Formula	System	Method	Quadrupole coupling eQVzz/h of ¹⁴N [MHz]	Net spin on the atom (in its Voronoi cell) [electrons]
aluminum nitride	Be–Y defect pair (Be_Al–Y_Al), charge 0, spin 1/2, about C1 symmetry, nucleus: N with 1 Be at 1.79 Å and 3 Al at 1.88 to 1.89 Å, 2.61 Å from the atom with the most spin	r2SCAN on HSE06 geometries	1.20	0.165